First-principles data

low-cristobalite SiO2(101) (single-silanol coverage: 4.9 nm⁻²), band of the twist of CH2 bonded to C and Ru (mixed with the rock of CH2 bonded to C and Ru; 2 modes per cell) at the reacting site after the step O-H* + Ru(EtCp)(dmpd) → O-Ru(dmpd)* + EtCpH (dmpd = 2,4-dimethylpentadienyl), in-plane cell area of 1.6 nm²; PBEsol (remark: not checked against measurements; the product may have lower forms; rough, from few k-points); infrared intensity per cell, sum of the two in-plane polarizations 7.7 km/mol